SCAN predicts that hexagonal Sc<sub>2</sub>In [P6<sub>3</sub>/mmc, hexagonal] (ε<sub>biax</sub> = -3.6% in the (10-10) plane) has a density of states within about 0.2 eV of the Fermi energy of 1.200 states/eV per atom.
GGA-PBEsol gives K2AgCoF6 [Fm-3m] (-0.5% biaxial strain in the (001) plane) (remark: doubtful: the cells may differ in a second way, such as a distortion that only some of them made, so their differences needn't come from the stated change) a density of states within about 0.2 eV of the Fermi energy of 0.957 states/eV per atom, a spin polarisation near the Fermi level of -70.51 % and a largest on-site spin moment of 2.697 μB.